First-principles data

Cr₅Ru₃ (space group Cmmm); GGA-PBEsol; softest optical mode frequency at q = 0 (negative if unstable) -105.9 cm⁻¹
Sr₂UMgO₆ (space group Fm3̄m); r²SCAN; hole effective mass mh* harmonically averaged over directions 3.092 m₀; G_Hill 61.11 GPa; Hill Young's modulus EH 157.2 GPa; C11 206.6 GPa; C12 80.78 GPa
ordered Ga₀.₈Al₀.₂As (space group I4̄), +1.5% biaxial strain parallel to (001), zero out-of-plane strain; r²SCAN; ⟨dNN⟩ 2.478 angstrom; minimum first-shell coordination distance d_min of Al 2.478 angstrom; first-shell Al bond distance (max.) 2.478 angstrom
BiAs₇Se₁₂ (space group Pm); rVV10; calculated lowest direct bandgap 0.483 eV
Pt₂Co₃Rh (space group Pmm2); WC; density of states within about 0.2 eV of the Fermi energy 1.237 states/eV per atom; electron spin polarization in an energy window around EF -40.80 %; max. atomic spin moment ms 1.896 μ_B
CaAl₂Sb₂ (space group R3̄m); N12; density of states within about 0.2 eV of the Fermi energy 0.077 states/eV per atom
WSe2 (space group P-6m2), at 8 GPa; r²SCAN; average electron effective mass 0.44 m₀
Co2RuSi2 (space group R3m); PET-OMat-S (machine-learned potential); formation energy from the elements -0.35 eV per atom